Calculated properties

* Gd2Co7-type Th₂Fe₇: DFT-r2SCAN formation energy 0.0 eV per atom
* monoclinic Li₅V₃O₈ (C2/m): r2SCAN+U formation energy -2.5 eV per atom
* rhombohedral Mn₂FeNbO₆ (R3): r2SCAN+U formation energy -2.3 eV per atom
* trigonal CrSCl (P-31m): r2SCAN+rVV10 formation energy -1.2 eV per atom